rhombohedral NbSi6C7 [R3m, no. 160], under biaxial strain of -1% in the (0001) plane / CHGNet 0.3.0 (machine-learned potential) / elastic strain energy: 1.982 meV atom⁻¹ / mean in-plane normal stress in the tension-positive convention: -2.830 GPa